Compound & Space group & System & Functional & Remark & Result \\
\hline
delafossite PdCoO$_2$ & #166 & Ru on the Pd site, on 1 of 7 sublattice sites & DFT-r2SCAN & - & density of states within about 0.4 eV of the Fermi level 0.246 states/eV per atom; spin polarisation near the Fermi level -23.79 %; net spin moment of the cell 1.996 μB \\
Ru$_5$Co$_2$ & #166 & (11$\bar{2}$0) facet, 6.6 Å thick film & DFT-PBEsol & - & net moment 0.4 μB/atom \\
Y$_2$IrNiB$_2$N$_2$ & #115 & neutral B-on-Ni antisite defect, supercell size: 32 atoms & DFT-r2SCAN & - & mean outward shift of the defect site's first shell of neighbours 0.065 Å; largest shift of a host atom 0.169 Å \\
Y$_4$ON & #22 & - & DFT-r2SCAN & - & density of states within about 0.4 eV of the Fermi level 0.682 states/eV per atom; energy of mixing from Y2O and Y2N in the I41/amd structure -12.15 meV/atom \\
TaNbIn & #107 & - & DFT-HSE06 & - & density of states within about 0.4 eV of the Fermi level 0.555 states/eV per atom \\
spinel CuCr$_2$Se$_4$ & - & - & DFT-r2SCAN & doubtful: it includes the strain energy of another functional's geometry & energy of formation -0.7 eV/atom \\
Si2C & I-4m2 & (100) surface, 8.1 Å film & DFT-HSE06 & - & theoretical band gap 0.0 eV \\
Hf$_5$Co$_4$Zn & #123 & - & DFT-r2SCAN & doubtful & volume 16 Å³/atom \\
CuInSn & P42/mmc & (101) surface, 7.3 Å film & vdW-DF-cx & - & density of states within about 0.2 eV of the Fermi level 0.392 states/eV per atom \\
La$_2$AuGe & #225 & - & DFT-r2SCAN & - & density of states within about 0.2 eV of the Fermi level 1.220 states/eV per atom; mean Fermi velocity 2.360 10⁵ m/s \\
BaPtGa$_2$ & #166 & (11$\bar{2}$0) facet, 4.3 Å thick film & DFT-r2SCAN & - & mean distance to the nearest neighbour 2.702 Å; distance between the film's outermost nuclei 2.877 Å; shortest distance between two atoms 2.471 Å \\
K$_3$LaF$_6$ & #12 & (010) facet, 10.0 Å thick film & HISS+SOC & - & ionization energy 9.6 eV \\